| Formula | Symmetry | Method | Remark | E$_{mix}$ (ref. Sc$_3$Al$_2$N$_5$ and Sc$_3$Ga$_2$N$_5$, both Immm) [meV per atom] |
|---|---|---|---|---|
| Sc$_3$AlGaN$_5$ | Imm2 | DFT-PBE | doubtful: the cell and its end members may not have kept one structure | 4.236 |